First-principles data

the reaction GeBr2I2(g) + e⁻ → GeBrI2⁺(g) + Br(g) + 2e⁻ was studied in CCSD(T)//ωB97X-D3(BJ) (remark: not checked against measurements), where its reaction threshold energy from thermochemistry at 0 K equals 10.66 eV. Within DFT (r2SCAN), an O atom (bonded to 1 In, 2 Ga and 1 Zn; 3.19 Å from the defect) at an O vacancy holding one H (charge +1; as H on metal; the missing O was bonded to 2 Ga and 2 Zn; nearest metals Zn at 1.6 Å, Zn at 2.2 Å, Ga at 2.3 Å, Ga at 2.6 Å and Ga at 3.5 Å) in a-InGaZnO4 cooled at a rate of 3 × 10¹² K/s (remark: not checked against measurements; a learned potential made the glass; without the cell's charged background, about 0.2 eV higher per unit of positive charge; with the core hole its sign may differ) is found to have an initial-state O 1s binding energy relative to the average for oxygen in the defect-free film of 0.21 eV and a ΔEB(O 1s, initial state) with respect to the same site in the defect-free cell of 0.20 eV. Within CCSD(T)//ωB97X-D3(BJ), the gas-phase DEA reaction e⁻ + BaI → Ba + I⁻ (remark: not checked against measurements; the neutral has a lower form) is found to have a reaction threshold energy from thermochemistry at 0 K of 0.15 eV. the reaction TiCpCl2* → TiCpCl* + Cl* on Si-terminated C54-TiSi2(111) was studied in r2SCAN+rVV10//rev-vdW-DF2 (remark: this method puts whole depositions too far uphill), where its reaction energy relative to isolated adsorbed species, without coadsorbate interactions equals -0.02 eV. Within rev-vdW-DF2, the dissociation of adsorbed H2 into 2 H adatoms on Ir(111) with CH2CHCH2 preadsorbed at 1.9 nm⁻² (lateral cell area: 1.03 nm²) (remark: the saddle is mainly another motion than the bond's breaking) is found to have a r‡(H–H), breaking bond of 0.77 angstrom, an imaginary frequency of the transition state (magnitude, rigid slab) of 375 1/cm, a net charge on the adsorbate at the saddle point (Bader partitioning) of 0.00 e and a zero-point energy correction to the forward activation energy of 0.00 eV. a Si dangling bond with three C neighbors and an added F atom near the 4H-SiC(0001)/Al2O3 interface (interface 1 (Al2O3 on the silicon face, (0001), of 4H-SiC), 0.9 Å into the 4H-SiC) was studied in DFT (r2SCAN) (remark: one site in one model; shallow levels aren't counted; a lower structure may be missing), where its thermodynamically stable charge state over the entire 4H-SiC band gap equals 0.00 e. Within ωB97X-D3(BJ), gaseous Co(EtCp)2⁺ (singlet, cation of: bis(ethylcyclopentadienyl)cobalt) is found to have a vibrational zero-point energy of 7.824 eV. Within ωB97M(2)//PBE0-D3(BJ), the gas-phase reaction Sc(NEtMe)3 + NH3 → Sc(NH2)(NEtMe)2 + HNEtMe (remark: not checked against measurements; the saddle lies below the separated products; the reactants first form a complex; the barrier from the reactants' complex may be much higher) is found to have a one-step activation enthalpy at 298 K relative to the separated reactants of -58.3 kJ/mol. the gas-phase bond fission of SiHCl yielding SiH + Cl was studied in CCSD(T)//ωB97X-D3(BJ) (remark: not checked against measurements), where its BDE at 0 K equals 4.38 eV. An O atom (bonded to 2 Ga and 1 Zn; 2.37 Å from the defect) at interstitial H (charge +1; as a hydroxyl; nearest metals Ga at 2.5 Å, In at 2.7 Å, Ga at 2.8 Å, Zn at 2.8 Å and In at 2.9 Å) in a-In–Ga–Zn–O with cation ratio In:Ga:Zn = 2:2:1 was studied in DFT (r2SCAN) (remark: not checked against measurements; a learned potential made the glass; without the cell's charged background, about 0.2 eV higher per unit of positive charge; with the core hole its sign may differ), where its initial-state O 1s binding energy relative to the average for oxygen in the defect-free film equals -0.04 eV and its ΔEB(O 1s, initial state) with respect to the same site in the defect-free cell equals 0.24 eV. Magnesium-site scandium (ScMg) in rutile MgF2 was studied in DFT (r2SCAN), where its no. of unpaired electrons for defect charge +1 equals 0.0, its no. of unpaired electrons for defect charge 0 equals 1 and its local magnetic moment on the Sc atom in charge state 0, within its PAW sphere equals 0.80 Bohr magnetons. Within rev-vdW-DF2, the reaction AlHF* → AlF* + H* on Al/Co-terminated CoAl(110) (remark: this method puts whole depositions too far uphill) is found to have a reaction energy relative to isolated adsorbed species, without coadsorbate interactions of -0.17 eV. an isolated pair of neutral Co and Sn atoms (lowest electronic state found, classical scattering by the repulsive part of the potential, by centre-of-mass energy) was studied in scalar-relativistic CCSD(T) (remark: not checked against measurements; less sure, as one determinant describes the pair poorly), where its diffusion cross-section Q⁽¹⁾ at E = 100 eV equals 4.39 Å² and its diffusion cross-section Q⁽¹⁾ at E = 300 eV equals 2.76 Å². an adlayer of SiH on Si-terminated TaSi2(10-12) (1.53 nm² cell) was studied in RPBE//rev-vdW-DF2 (remark: not checked against measurements; the surface itself rearranges; at best metastable in rev-vdW-DF2), where its average formation energy per adsorbate at a coverage of 13.8 nm⁻², relative to gas-phase SiH4 and H2 equals 0.18 eV and its average formation energy per adsorbate at a coverage of 14.4 nm⁻², relative to gas-phase SiH4 and H2 equals 0.25 eV. An O atom (bonded to 1 H at 0.96 Å and 1 Si at 1.61 Å with an angle of 115°; 3.8 Å into the amorphous SiO2 from the interface) in a stack of (001)Si/SiO2 structure was studied in hybrid DFT (HSE06) (remark: one small model of the interface), where its ground-state intrinsic atomic orbital charge q_IAO of O equals -0.85 e. Within rev-vdW-DF2//r2SCAN+rVV10, the Cl adatom on hydroxylated monoclinic HfO2(001) with 7.6 bridging OH per nm² (adsorbate density 0.95 nm^-2) (remark: not checked against measurements) is found to have a ΔE_ads (negative means binding) of -1.36 eV and an E_ads (vs. ½ Cl2) of 0.06 eV. Within LAK on r2SCAN geometries, an O atom (bonded to 2 In and 1 Zn; to 3 In and 1 Zn without the defect; 3.13 Å from the defect) at an O vacancy (charge 0; the missing O was bonded to 2 In and 2 Zn; nearest metals Zn at 1.6 Å, In at 1.7 Å, In at 2.4 Å, Zn at 2.4 Å and Zn at 3.7 Å) in a-In–Ga–Zn–O with cation ratio In:Ga:Zn = 2:1:3 (remark: such values missed their lab check; a learned potential made the glass) is found to have a ¹⁷O quadrupolar coupling constant C_Q of -4.57 MHz. Within hybrid DFT (HSE06), a Si dangling bond (backed by three N) near the interface of Si3N4 on the polar faces of GaN (1.0 Å into the amorphous Si3N4 from interface 2, the N face, (000-1), of GaN against Si3N4, total charge 0, reaction: Si-H + H′2 → Si-H′ + HH′) (remark: one path at one site in one model; not checked against measurements) is found to have an initial-state energy relative to the isolated neutral passivated site and gas-phase H2 of 0.89 eV, a transition-state energy relative to the isolated neutral passivated site and gas-phase H2 of 2.70 eV and an energy of the reaction end point, taking the isolated charge-neutral passivated site plus H2(g) as zero of 0.21 eV. Within PBE0-D3(BJ)//ωB97X-D3(BJ), the gas-phase ion-pair formation e⁻ + Pt(MeCp)Me → PtMe⁻ + MeCp⁺ + e⁻ (remark: not checked against measurements; a ground state's spin is unsure) is found to have a reaction threshold energy from thermochemistry at 0 K of 8.92 eV. Within PBEsol on r2SCAN geometries, slip by [100] on (001) in CoSi [P213] (between atomic planes 1.28 Å apart) (remark: not checked against measurements) is found to have an unstable stacking fault energy γ_usf with relaxation only normal to the slip plane of 2384 mJ/m². the second intermediate in the aqueous cleavage of the Hf-O bond of Hf(OH)3-OSi(OH)3 (a cluster model of a silicate of Hf) by HF2⁻ (3 further explicit waters, etchant at 1 mol/L, a path on which the metal first binds the new group; at this point: with the bond whole and a new group other than water on the metal) was studied in B3LYP-D4/C-PCM, where its Hf–O_LG distance (LG: leaving group) equals 2.046 angstrom. Within optB88-vdW//rev-vdW-DF2, the elementary step CH3CCH* + * → CH3CC* + H* on RuAl(100) with Al termination (remark: the same calculation in rev-vdW-DF2 missed its lab check) is found to have an ETS − E(gas-phase reactant) of -0.69 eV. An O atom (neighbours Ga at 1.81 Å (which has 4 O), Zn at 1.88 Å (4 O), Ga at 1.88 Å (3 O); 2.51 Å from the defect) at an O vacancy holding one H (charge 0; as H on metal; the missing O was bonded to 2 Ga and 2 Zn; nearest metals Ga at 1.9 Å, Zn at 2.1 Å, Ga at 2.1 Å, Zn at 3.2 Å and Ga at 3.2 Å) in amorphous oxide of Ga and Zn in the atomic ratio 2:1 was studied in HSE06 on r2SCAN geometries (remark: a learned potential made the glass; this form is never the stable one in HSE06), where its s-channel spin population in the atom's projector augmented-wave sphere equals 0.003 electrons and its α minus β p-electron population in the atom's PAW sphere equals 0.032 electrons. A free-standing 0.63 nm diameter [001] nanowire of MoSi2 [I4/mmm] (18-atom Mo6Si12 repeat unit, axial transport at 300 K) was studied in DFT (r2SCAN) (remark: not checked against measurements; another spin state competes), where its ballistic quantum conductance at ΔEF = -0.2 eV equals 3.59 G₀, its ballistic quantum conductance at ΔEF = -0.1 eV equals 4.48 G₀, its ballistic quantum conductance at ΔEF = +0.1 eV equals 3.00 G₀ and its ballistic quantum conductance at ΔEF = +0.2 eV equals 2.53 G₀.